Calculated properties

According to DFT (r2SCAN), tetragonal AuPt5 (No. 123) has an absorption cross section per unit volume of a small sphere in water from 400 to 700 nm of 13 μm²/μm³ and an absorption cross section per unit volume of a small sphere in water from 700 to 1350 nm of 2.3 μm²/μm³.
At the DFT (r2SCAN) level, monoclinic F5GdPb (No. 15) shows a magnetic polarization J of 0.81 T.
At the DFT (r2SCAN) level, monoclinic Au6CaIn2 (No. 12) shows an atomic volume of 19.6 Å3/atom.
According to DFT (r2SCAN), monoclinic In2Sn (No. 12) has an unscreened free-carrier plasma energy ħω_p of 7.54 eV, a smallest principal value of unscreened ħω_p of 6.56 eV, an energy of the lowest-lying plasmon of 11.89 eV, a −ε_1/ε_2 at 633 nm of 1.4, a percentage of solar radiation absorbed by an opaque slab of 15 % and a VLT (10 nm film) of 13 %.
According to r2SCAN + SOC, Rh2MnSi (Fm-3m) has a μ₀M_spin of 1.10 T.
According to DFT (r2SCAN), monoclinic AsSc3Te2 (No. 12) (remark: metallic, and in good metals electrons carry most of the heat) has a Pugh's ratio B/G of 1.62, a longitudinal elastic wave velocity (v_l) of 4.94 km/s, a shear wave velocity of 2.87 km/s, a Debye sound velocity v_D of 3.19 km/s, a Debye temperature of 330 K and a glass limit of κ_lat of 0.72 W/m·K.
According to r2SCAN+rVV10, orthorhombic C8H12B2N4O5 (No. 18) has a H–O nearest-neighbor distance of 0.98 angstrom, a C–H nearest-neighbor distance of 1.08 angstrom, a C–N nearest-neighbor distance of 1.33 angstrom, a B–O nearest-neighbor distance of 1.35 angstrom and a shortest C–C distance of 1.39 angstrom.
According to DFT (r2SCAN), tetragonal MnO2Se2Y2 (No. 115) has an Y-site V_zz of 7.23 ×10²¹ V/m², a (V_xx − V_yy)/V_zz at the Y site of 0.14, a Mn-site V_zz of -1.62 ×10²¹ V/m², a (V_xx − V_yy)/V_zz at the Mn site of 0.00, an absolute value of eQV_zz/h at the manganese nucleus of 12.9 MHz and a maximum manganese nuclear quadrupole resonance (NQR) frequency of 3.87 MHz.